Calculated properties

At the DD-r2SCAN level, the Cl–Cl complex (ClO–ClO) in Cu$_{2}$O in Pn$\bar{3}$m, No. 224 (in its lowest form at each charge) (remark: not checked against measurements) shows a lowest principal elastic dipole moment at charge 0 (positive sign: defect expands the lattice) of -9.3 eV, a median of the three elastic dipole tensor eigenvalues for the defect with charge 0 (positive when the crystal tends to expand) of -5.1 eV and a largest principal value of the elastic dipole tensor in charge state 0 (positive for lattice expansion) of -1.8 eV. At the r2SCAN on r2SCAN+rVV10 geometries level, a C atom (in C5H5Mg; bonded to H, 2 C and Mg; one of 5 alike) of the adsorbed product of the step Si-H* + MgCp2 → Si-Mg(C5H5)* + CpH on Si0.5Ge0.5(100)-(2×1), with one H on each dimer atom (coverage 0.82 per nm²) (remark: one random arrangement of the alloy; the product may have lower forms) shows a Bader charge on C in the ground state of -0.29 e, a Bader charge on C in the core-hole state, including the charge of the hole of -1.30 e and a number of electrons gained by the adsorbate on core-hole formation from Bader analysis, which overestimates the charge transfer of 0.18. At the DFT-r2SCAN level, a Ga atom (bonded to 4 O; 3.56 Å from the defect) at interstitial H (charge -1; as H on metal; nearest metals Zn at 1.7 Å, Zn at 1.7 Å, Zn at 3.1 Å, Zn at 3.1 Å and Zn at 3.3 Å) in amorphous phase of In-Ga-Zn-O with 1:3:6 cation stoichiometry (remark: not checked against measurements; a learned potential made the glass; usually not the lowest form at this charge; without the cell's charged background, about 0.2 eV higher per unit of positive charge; with the core hole its sign may differ) shows an initial-state chemical shift of the Ga 1s binding energy from its mean in the defect-free film of -0.21 eV and a defect-induced initial-state shift in the Ga 1s binding energy of the same atom of -0.04 eV. At the RPBE ΔSCF on r2SCAN+rVV10 geometries level, a C atom (bonded to 3 H and Al) of intact adsorbed AlMe2Cl on adsorbate-free Co(0001) (coverage 1.19 per nm²) (remark: its lab check passed, but had no case like this; partly dissociated, with a bond stretched by over 18%; at best metastable, as a reacted form is lower; the hole is probably overscreened in this small cell) shows an E$_{B}$(C 1s) (E$_{F}$ = 0, calibrated to one experimental line) of 283.61 eV. At the r2SCAN on HSE06 geometries level, the Sr–H complex ($\mathrm{Sr_{Hf}}$–$\mathrm{H_{i}}$) in HfZrO$_{4}$ in Pc, No. 7 (polar orthorhombic phase, Hf and Zr in alternate (001) planes, charge 0, spin 1/2, about C1 symmetry, nucleus: Zr with 7 O at 2.02 to 2.31 Å, 2.1 Å from the atom with the most spin) (remark: this charge is never the stable one; the isotropic part lacks core polarization; in a test radical the isotropic part was over 25% off the all-electron value) shows a b(⁹¹Zr) (axial hf coupling, A∥ = a + 2b) of 0.76 MHz. According to LAK ΔSCF on r2SCAN geometries, an In atom (with a share of the trapped electrons; neighbours O at 2.12, 2.21 and 2.28 Å; nearest metal In at 3.28 Å; 3.05 Å from the defect) at an O vacancy holding one H (charge -1; as H on metal; the missing O was bonded to 2 In and 1 Ga; nearest metals Ga at 1.9 Å, In at 2.2 Å, In at 2.3 Å, In at 3.0 Å and In at 3.6 Å) in amorphous In-Ga oxide (In:Ga = 2:1) (remark: not checked against measurements; a learned potential made the glass; it may ionize in a larger cell; metals trap two of the electrons, and in HSE06 such forms are almost never as stable as charge +1; includes a lasting rearrangement of the glass; without the cell's charged background, about 0.2 eV higher per unit of positive charge) has a core-electron binding energy shift ΔCEBE of In 3d from the In mean in the defect-free film of -0.60 eV. At the DFT-r2SCAN level, cleavage along the (011) plane of TiSi$_{2}$ in Cmcm, No. 63 (C49 structure, axes a < c < b, a corrugated cut whose sides interlock by 0.40 Å, with Si outermost on both sides) (remark: not checked against measurements) shows a relaxed W$_{sep}$ (1×1 cell, total for the two surfaces) of 3.38 J/m2. According to DFT-HSE06, Be on C's site next to Si on C's site in C in Fd-3m (charge -1, spin 1/2, about C3v symmetry, nucleus: Si with 3 C at 1.75 Å and 1 Be at 1.86 Å, part of the defect and with the most spin) (remark: the isotropic part lacks core polarization) has an isotropic HFCC of ²⁹Si of -595 MHz and a ²⁹Si anisotropic HFCC A$_{aniso}$ (A∥ = A$_{iso}$ + 2A_aniso) of -61.2 MHz. According to HSE06-D3(BJ)//r2SCAN+rVV10, the etch step (*O)2SiF2 + HF(g) + NH3(g) → (*O)SiF3 + *OH + NH3(g) (HF breaking the Si-O back bond, with NH3 as the proton's relay; once the site has reacted with 1 HF) on amorphous SiO$_{2}$ surface with 1.4 free OH/nm² (at the Si that starts bonded to F at 1.58, F at 1.58, O at 1.59 and O at 1.61 Å, whose 1.59 Å bond breaks, 1.45 nm² cell) (remark: not checked against measurements; one patch of a glass that a learned potential made; one site of one small amorphous model; the surface is metastable, as it has a lower form) has an E(slab with both reactants co-adsorbed) − E(slab) − ΣE(isolated molecules) of -1.26 eV. At the rev-vdW-DF2 level, S migration toward the interior of iridium at its stepped (211) surface (1.4 S atoms/nm², from its most stable site on the surface to that up to 2.15 Å deep) (remark: not checked against measurements; the saddle leads to a state with a displaced host atom) shows an overall barrier height excluding zero-point energy of 4.18 eV, a ZPE(TS) − ZPE(IS) of -0.02 eV and a pre-exponential factor at 300 °C of 5.2e+12 s⁻¹. According to binary-encounter-Bethe (BEB) theory on G0W0 levels//ωB97X-D3(BJ), gaseous GeH3(SiMe3) (name: (trimethylsilyl)germane) (remark: not checked against measurements) has a total electron impact ionisation cross-section at 10 eV of 0.0598 Å², a total electron impact ionisation cross-section at 12 eV of 0.681 Å², a total electron impact ionisation cross-section at 15 eV of 2.90 Å², a total electron impact ionisation cross-section at 20 eV of 7.55 Å², a total electron impact ionisation cross-section at 30 eV of 13.7 Å² and a total electron impact ionisation cross-section at 50 eV of 17.8 Å². At the RPBE on r2SCAN geometries level, vacancy-assisted Ge migration in Ni$_{2}$Al$_{3}$ in P$\bar{3}$m1, No. 164 (on Al's site, paired with a vacancy of Al) (remark: not checked against measurements) shows a solute–vacancy binding energy (positive = attractive) of 0.20 eV.